| crystal | space group | system | theory | density of states N(E) averaged over approximately E_F ± 0.4 eV [states/eV per atom] |
|---|---|---|---|---|
| BaLaBi | I4/mmm | neutral lanthanum self-interstitial (La(i)), 30-atom host supercell | r2SCAN+SOC | 1.006 |